Compound, Space group, Case, Functional, Remark, Result
A15 SnV3, Pm-3n, -, r2SCAN-L, -, density of states within about 0.4 eV of the Fermi level 1.350 states/eV per atom
CrMnS4, P-6m2, 1:1 superlattice, r2SCAN+D3(BJ), doubtful, volume 16.7 Å³ per atom
AuAgC2O6, R-3, 1:1 superlattice, r²SCAN, -, density 6.087 g/cm³; mean distance to the nearest neighbour 1.494 Å; lattice constant a 4.973 Å; lattice constant c 16.23 Å; mean distance from Ag to its 6 nearest neighbours 2.338 Å; mean distance from Au to its 6 nearest neighbours 2.277 Å
CuRb2P, Cmcm, -, GGA-PBEsol, -, volume 28.1 Å³ per atom
SnNiBa, C2/m, -, r²SCAN, -, lattice constant b 4.430 Å; density 6.240 g/cm³; mean distance to the nearest neighbour 2.681 Å; β of the conventional cell 99.37 °
Sr2CaNBi, P4/mmm, -, PET-MAD-S 1.6 (machine-learned potential), -, formation energy -1.12 eV per atom
ZnAuLa2SiGe, P-6m2, 1:1 superlattice, r²SCAN, -, density 7.579 g/cm³; mean distance to the nearest neighbour 2.748 Å; lattice constant a 4.306 Å; lattice constant c 8.744 Å; mean distance from Si to its 3 nearest neighbours 2.486 Å; mean distance from Ge to its 3 nearest neighbours 2.486 Å
GaScGeTe, P2_1/m, 2:2 superlattice, GGA-PBEsol, -, density of states within about 0.4 eV of the Fermi level 0.402 states/eV per atom
CuMoNbTi, Pmmm, 1:1 superlattice, r²SCAN, -, volume 15.5 Å³ per atom
rocksalt TaC, -, -, HSE06, -, computed band gap 0.00 eV
BiSmO2Br2, P4mm, 1:1 superlattice, HSEsol, -, magnetic moment 0.83 μB per atom
Pb2Cd2S3Se, R3m, -, GGA-PBEsol, -, computed band gap 0.61 eV